Computed values

We ran GGA-PBE on GeSi2Sn (#156) and found that its formation energy is 0.14 eV per atom.
We ran MACE-MPA-0 (machine-learned potential) on Li2Na2Nb3O12Ta (#146) and found that its formation energy is -2.66 eV per atom.
We ran GGA-PBE on Co2GeSi (#4) (remark: doubtful: it includes the strain energy of another functional's geometry) and found that its formation energy is -0.36 eV per atom.
We ran MACE-MPA-0 (machine-learned potential) on Co4Cu7Si (#215) and found that its formation energy is 0.52 eV per atom.
We ran GGA-PBEsol on Mg3STe2 (P3m1) and found that its formation energy is -0.96 eV per atom.
When NbS3SeW (#8) is calculated with PBE+D3(BJ), the formation energy is -0.97 eV per atom.
We ran GGA-PBE on BaSrZrSnO6 (I4/mmm) (remark: doubtful: it includes the strain energy of another functional's geometry) and found that its formation energy is -2.74 eV per atom.
When Cd3MgO8SiSn (#160) is calculated with PW91 (remark: doubtful: it includes the strain energy of another functional's geometry), the formation energy is -1.68 eV per atom.
We ran WC on ThCr2Si2-type As2LaPd2 (remark: doubtful: it includes the strain energy of another functional's geometry) and found that its formation energy is -0.91 eV per atom.
We ran SevenNet-0 (machine-learned potential) on HfMgO6SnZn (#146) and found that its formation energy is -2.39 eV per atom.
We ran optB86b-vdW on a sheet of ZrTiAs2Br2 (P2/m) (1 layer) (remark: doubtful: it includes the strain energy of another functional's geometry) and found that its formation energy is -0.82 eV per atom.
We ran GGA-PBEsol on Ge3N8Si3 (#6) and found that its formation energy is -0.67 eV per atom.
We ran GGA-PBEsol on TaTe4W (#187) (remark: doubtful: it includes the strain energy of another functional's geometry) and found that its formation energy is -0.16 eV per atom.
We ran r²SCAN on cubic I6PtRb2 and found that its formation energy is -1.08 eV per atom.
When Si8TaTiV2 (#21) is calculated with GGA-PBEsol, the formation energy is -0.57 eV per atom.
We ran GGA-PBEsol on rhombohedral In2O3 (remark: doubtful: it includes the strain energy of another functional's geometry) and found that its formation energy is -1.62 eV per atom. As measured, it has a formation enthalpy of -925.92 kJ/mol (α, 298 K).
We ran MACE-MPA-0 (machine-learned potential) on IMgScSe2 (#119) and found that its formation energy is -1.27 eV per atom.
We ran PBE+D3(BJ) on a 2D sheet of Ga2SeTe (#156) (1L) and found that its formation energy is -0.34 eV per atom.
When HfO4Si (#141) is calculated with GGA-PBEsol (remark: doubtful: it includes the strain energy of another functional's geometry), the formation energy is -3.21 eV per atom. In experiments on it, the formation enthalpy is -2050.6 kJ/mol (hafnon (zircon structure), 298 K, drop solution calorimetry).
We ran SevenNet-0+D3(BJ) (machine-learned potential) on As4NbO20Ta3 (#6) and found that its formation energy is -2.01 eV per atom.
We ran r²SCAN on CdPbSe2SnTe (#8) (remark: doubtful: it includes the strain energy of another functional's geometry) and found that its formation energy is -0.48 eV per atom.
We ran GGA-PBEsol on H3Li2Na (#164) and found that its formation energy is -0.33 eV per atom.
When CoNiCu (P3m1) is calculated with SevenNet-0 (machine-learned potential), the formation energy is 0.08 eV per atom.
We ran GGA-PBEsol on GdFe2Ge2 (I4/mmm) and found that its formation energy is -0.54 eV per atom.